crystal  system  functional  remark  quadrupole coupling C_Q of ¹⁷O [MHz]
amorphous InGaZnO4 quenched at 270 K/ps  O atom (bonded to 1 In, 1 Ga and 1 Zn at 1.83 to 2.04 Å), defect-free, quenched sample 5  HSE06 on r2SCAN geometries  such values missed their lab check; a learned potential made the glass  5.09